At the r2SCAN+rVV10 level, amorphous Ti25Pb7Nb3.2O64.9 (remark: a learned potential made the glass; this method failed its lab check; its conductivities tend to be low) shows a 100 K thermal conductivity by the Allen-Feldman (AF) method of 0.408 W/m·K, a 150 K thermal conductivity by the Allen-Feldman (AF) method of 0.593 W/m·K, a 200 K thermal conductivity by the Allen-Feldman (AF) method of 0.729 W/m·K, a 250 K thermal conductivity by the Allen-Feldman (AF) method of 0.826 W/m·K, a 400 K thermal conductivity by the Allen-Feldman (AF) method of 0.983 W/m·K and a 500 K thermal conductivity by the Allen-Feldman (AF) method of 1.03 W/m·K.

At the r2SCAN+rVV10 level, amorphous AsTeSe (atomic ratio As:Te:Se = 32:29:39) (remark: a learned potential made the glass; this method failed its lab check; its conductivities tend to be low) shows a 600 K thermal conductivity by the Allen-Feldman (AF) method of 0.137 W/m·K.

At the r2SCAN+rVV10 level, amorphous Zn16.1Ga9.7Si8.5Sn6O59.7 (remark: a learned potential made the glass; this method failed its lab check; its conductivities tend to be low) shows a 600 K thermal conductivity by the Allen-Feldman (AF) method of 0.786 W/m·K.

At the r2SCAN+rVV10 level, amorphous C70H30 at 2.425 g/cm³ (remark: a learned potential made the glass; the glass is under strong stress; this method failed its lab check; its conductivities tend to be low) shows a 600 K thermal conductivity by the Allen-Feldman (AF) method of 2.46 W/m·K.

According to r2SCAN+rVV10, amorphous Si75Zr25 oxynitride with 59% N (remark: a learned potential made the glass; this method failed its lab check; its conductivities tend to be low) has a 600 K thermal conductivity by the Allen-Feldman (AF) method of 1.20 W/m·K.

At the r2SCAN+rVV10 level, amorphous SnAsSbTe (atomic ratio Sn:As:Sb:Te = 10:50:7:33) (remark: a learned potential made the glass; this method failed its lab check; its conductivities tend to be low) shows a 100 K thermal conductivity by the Allen-Feldman (AF) method of 0.146 W/m·K, a 150 K thermal conductivity by the Allen-Feldman (AF) method of 0.152 W/m·K, a 200 K thermal conductivity by the Allen-Feldman (AF) method of 0.155 W/m·K, a 250 K thermal conductivity by the Allen-Feldman (AF) method of 0.156 W/m·K, a 400 K thermal conductivity by the Allen-Feldman (AF) method of 0.158 W/m·K and a 500 K thermal conductivity by the Allen-Feldman (AF) method of 0.158 W/m·K.

At the r2SCAN+rVV10 level, amorphous AsSeS (atomic ratio As:Se:S = 26:69:5) (remark: a learned potential made the glass; this method failed its lab check; its conductivities tend to be low) shows a 100 K thermal conductivity by the Allen-Feldman (AF) method of 0.129 W/m·K, a 150 K thermal conductivity by the Allen-Feldman (AF) method of 0.137 W/m·K, a 200 K thermal conductivity by the Allen-Feldman (AF) method of 0.140 W/m·K, a 250 K thermal conductivity by the Allen-Feldman (AF) method of 0.141 W/m·K, a 400 K thermal conductivity by the Allen-Feldman (AF) method of 0.143 W/m·K and a 500 K thermal conductivity by the Allen-Feldman (AF) method of 0.143 W/m·K.

According to r2SCAN+rVV10, amorphous B46H38N16 at 1.966 g/cm³ (remark: a learned potential made the glass; this method failed its lab check; its conductivities tend to be low) has a 100 K thermal conductivity by the Allen-Feldman (AF) method of 0.381 W/m·K, a 150 K thermal conductivity by the Allen-Feldman (AF) method of 0.594 W/m·K, a 200 K thermal conductivity by the Allen-Feldman (AF) method of 0.778 W/m·K, a 250 K thermal conductivity by the Allen-Feldman (AF) method of 0.934 W/m·K, a 400 K thermal conductivity by the Allen-Feldman (AF) method of 1.25 W/m·K and a 500 K thermal conductivity by the Allen-Feldman (AF) method of 1.37 W/m·K.

According to r2SCAN+rVV10, amorphous Ga25.7Al11.5Sn2.4O60.5 (remark: a learned potential made the glass; this method failed its lab check; its conductivities tend to be low) has a 600 K thermal conductivity by the Allen-Feldman (AF) method of 1.14 W/m·K.

According to r2SCAN+rVV10, amorphous As11Se89 (remark: a learned potential made the glass; this method failed its lab check; its conductivities tend to be low) has a 600 K thermal conductivity by the Allen-Feldman (AF) method of 0.139 W/m·K.

According to r2SCAN+rVV10, amorphous Hf9.9Nb8.9Ti7.6La6.6O67.1 (remark: a learned potential made the glass; this method failed its lab check; its conductivities tend to be low) has a 100 K thermal conductivity by the Allen-Feldman (AF) method of 0.385 W/m·K, a 150 K thermal conductivity by the Allen-Feldman (AF) method of 0.531 W/m·K, a 200 K thermal conductivity by the Allen-Feldman (AF) method of 0.641 W/m·K, a 250 K thermal conductivity by the Allen-Feldman (AF) method of 0.721 W/m·K, a 400 K thermal conductivity by the Allen-Feldman (AF) method of 0.854 W/m·K and a 500 K thermal conductivity by the Allen-Feldman (AF) method of 0.897 W/m·K.

At the r2SCAN+rVV10 level, amorphous Ge27Te36Se27S10 (remark: a learned potential made the glass; this method failed its lab check; its conductivities tend to be low) shows a 100 K thermal conductivity by the Allen-Feldman (AF) method of 0.125 W/m·K, a 150 K thermal conductivity by the Allen-Feldman (AF) method of 0.130 W/m·K, a 200 K thermal conductivity by the Allen-Feldman (AF) method of 0.133 W/m·K, a 250 K thermal conductivity by the Allen-Feldman (AF) method of 0.134 W/m·K, a 400 K thermal conductivity by the Allen-Feldman (AF) method of 0.136 W/m·K and a 500 K thermal conductivity by the Allen-Feldman (AF) method of 0.136 W/m·K.